Simulation summary

crystal; system; method; remark; result
the reaction Ru(OH)* → Ru* + OH* on Al/Ru-terminated RuAl(110); -; RPBE//rev-vdW-DF2; -; Ea from the adsorbed reactant 0.75 eV
reaction CoCp(CO)2* → Co(cyclo[CCHCHCHCH])(CO)2* + H* on Co/Si-terminated CoSi(100) precovered with 6.4 Cl per nm²; 1.56 nm² surface supercell; r²SCAN+rVV10//rev-vdW-DF2; "the same calculation in rev-vdW-DF2 missed its lab check on clean surfaces' barriers; the surface itself rearranges; the energy of spin polarization is rev-vdW-DF2's; the layer rearranges into a higher form than its reference, and a lower one may exist; the slab's lower magnetic state isn't used"; Ea from the adsorbed reactant 0.77 eV
reaction MoCp(CO)2(NO)* → Mo(CO)2(NO)* + (Cp)* on Mo(321) precovered with 6.6 CO per nm²; 1.67 nm² surface supercell; optB88-vdW//rev-vdW-DF2; "the same calculation in rev-vdW-DF2 missed its lab check on clean surfaces' barriers; the layer rearranges into a higher form than its reference, and a lower one may exist; only an estimate, as no saddle converged"; "Ea from the adsorbed reactant 3.60 eV; ETS − E(gas-phase reactant) -1.13 eV"
CH3CH2I* → CH3CHI* + H* step on the (0001) facet of Ru precovered with 1.3 DMBD per nm²; 1.59 nm² cell, dmbd: 2,3-dimethylbutadiene; RPBE//rev-vdW-DF2; "only an estimate, as no saddle converged; further bonds break past the saddle; the top lies below the separated reactants or products"; "Ea from the adsorbed reactant 1.10 eV; reverse activation energy relative to the separately adsorbed products -0.57 eV"
splitting of an acac ligand from adsorbed Cu(acac)2, giving adsorbed Cu(acac) and co-adsorbed acac, on the Al-terminated (001) surface of θ-CuAl2 precovered with 2.7 CH3CH(CH2)CH3 per square nanometre; 1.83 nm² cell, acac: acetylacetonate; r²SCAN+rVV10//rev-vdW-DF2; "the same calculation in rev-vdW-DF2 missed its lab check on clean surfaces' barriers; the surface itself rearranges; the layer rearranges into a higher form than its reference, and a lower one may exist; it may split as it lands; the search may have missed a lower arrangement of the layer"; Ea from the adsorbed reactant 0.48 eV
reaction Ni(tmeda)Cl2* → Ni(CH3N(CH2)CH2CH2N(CH3)CH3)Cl2* + H* on Ni/Si-terminated NiSi(111) precovered with 7.8 Ni per nm²; 1.54 nm² cell, tmeda: tetramethylethylenediamine; RPBE//rev-vdW-DF2; "an adsorbed state may be short-lived; it may split as it lands; may be bound too weakly, as this method favours another spin"; Ea from the adsorbed reactant 1.25 eV
dissociation of adsorbed Co(CO)4 into adsorbed Co(CO)3 and CO on the Al/Co-terminated CoAl(110) surface bearing 2.2 CH3CH(CH2)CH3 per nm²; 0.91 nm² surface supercell; RPBE//rev-vdW-DF2; it may split as it lands; Ea from the adsorbed reactant 0.04 eV
surface reaction Hf(NH3)F2_ads → Hf(NH3)F_ads + F_ads on HfN(100), Hf/N termination; -; optB88-vdW//rev-vdW-DF2; the same calculation in rev-vdW-DF2 missed its lab check; Ea from the adsorbed reactant 1.27 eV
reaction Ni(CH2CHCH2)(Cp)* → Ni(cyclo[CCHCHCHCH])(CH2CHCH2)* + H* on Al/Ni-terminated NiAl(110) precovered with 10.7 H per nm²; 0.94 nm² surface supercell; RPBE//rev-vdW-DF2; the reactant is unbound in this method, so this means little; Ea from the adsorbed reactant 1.52 eV
dissociation of adsorbed (CH3)3CNH2 into adsorbed CH3C(CH2)(CH3)NH2 and H on CO-precovered Ir(111) (7.8 CO per nm²); 1.03 nm² surface supercell; optB88-vdW//rev-vdW-DF2; "the same calculation in rev-vdW-DF2 missed its lab check on clean surfaces' barriers; the layer rearranges into a higher form than its reference, and a lower one may exist"; "Ea from the adsorbed reactant 1.31 eV; ETS − E(gas-phase reactant) 0.37 eV; ΔΔE_TS (covered − clean, each vs. gas phase) 1.24 eV"
reaction Rh(C2H4)2(Cp)* → Rh(cyclo[CCHCHCHCH])(C2H4)2* + H* on Rh(211) precovered with 7.3 CO per nm²; 1.78 nm² surface supercell; RPBE//rev-vdW-DF2; "an adsorbate's ring lies on the surface, and has nearly left its metal; an adsorbed state may be short-lived; the reactant is unbound in this method, so this means little"; Ea from the adsorbed reactant 0.59 eV
Co(CH2CHCH2)(CO)3* dissociation to Co(CH2CHCH2)(CO)2* and CO* on the Si-terminated CoSi2(111) surface at a precoverage of 6.1 Co nm⁻²; 1.49 nm² surface supercell; r²SCAN+rVV10//rev-vdW-DF2; "the same calculation in rev-vdW-DF2 missed its lab check on clean surfaces' barriers; a bond is so stretched that an adsorbate may be little more than its pieces; may include the slab's own magnetism; the barrier may be far too high, as the path may not begin at the reactant's lowest pose"; Ea from the adsorbed reactant 0.79 eV